DFT results

1. the gas-phase abstraction SiH(CH3)3 + Cl → Si(CH3)3 + HCl: ωB97X-D3(BJ) newly formed Cl–H bond distance in product 2 1.28 Å, MBO(Cl–H) for the new bond in the second product 0.99, Hirshfeld charge on Cl in the second product -0.13 e